First-principles data

- P-3m1 Ni2In3(01-11) on Pm-3m Sr3SnO(110): r2SCAN+rVV10 work of separation per unit area 1.07 J/m2, minimum interfacial distance 2.77 Å, work function difference (film minus the substrate) 2.43 eV
- RuSb₂(110) (Pnnm) on Si₃N₄(101̄0) (P31c): r2SCAN+rVV10 with HSE06 band edges valence band offset ΔEv (positive if lower in the substrate) 1.62 eV, conduction band offset ΔEc (positive if lower in the substrate) -4.01 eV
- Pmn21 Ag3PS4(100) on P-3m1 SrMg2Bi2(10-11): r2SCAN+rVV10 with HSE06 band edges valence band offset ΔEv (positive if lower in the substrate) -2.14 eV, conduction band offset ΔEc (positive if lower in the substrate) -0.406 eV
- AlP(111)A (F4̄3m)/GaAs(111)B (F4̄3m) junction, fit 3: r2SCAN+rVV10 work of separation per unit area 2.41 J/m2, minimum interfacial distance 2.42 Å, interfacial dipole energy -0.576 eV
- ML InSe in contact with TiC(100): r2SCAN+rVV10 with HSE06 band edges (remark: this method failed a lab check: a barrier's change between two contacts, against spectra) Schottky barrier Φn 0.510 eV, Schottky barrier Φp 1.90 eV
- Pmmn Ag3Sn(100) on Cmmm BiTi8O7(010): r2SCAN+rVV10 work of separation per unit area 1.43 J/m2, minimum interfacial distance 2.93 Å, work function difference (film minus the substrate) 1.46 eV
- Mg(OH)₂/GaSe van der Waals heterostructure: HSE06 with r2SCAN's spin-orbit shift calculated bandgap of the bottom layer 2.98 eV, calculated bandgap of the top layer 4.69 eV
- AgBr(100) (Fm3̄m) on PbS(100) (Fm3̄m): r2SCAN+rVV10 with HSE06 band edges valence band offset ΔEv (positive if lower in the substrate) -0.788 eV, conduction band offset ΔEc (positive if lower in the substrate) 0.713 eV
- I4/mcm W5Si3(100) on Pmn21 AgCd2GaS4(100): r2SCAN+rVV10 minimum interfacial distance 2.42 Å, interfacial dipole energy -0.617 eV
- Hf₃Ge₂/Si(111): r2SCAN with HSE06 band edges Schottky barrier Φn 0.168 eV, Schottky barrier Φp 0.951 eV
- F-43m NiMnSb(111) on P63/mmc Ru(0001): r2SCAN+rVV10 work of separation per unit area 3.57 J/m2, minimum interfacial distance 2.31 Å, work function difference (film minus the substrate) -1.19 eV
- Co₂AlSi₂(112̄0) (P3̄m1)/Na₂S(110) (Fm3̄m) junction, fit 3: r2SCAN+rVV10 (remark: this method failed a lab check: work of separation) work of separation per unit area 0.987 J/m2